Calculated properties

Compound, Space group, Case, Functional, Mean atomic volume [Å^3/atom]
VTi2CN2, "C2/m, monoclinic", Immm order, GGA-PBE, 9
Rb3NbO8, I-42m, -1% biaxial strain in the (100) plane, GGA-PBE, 17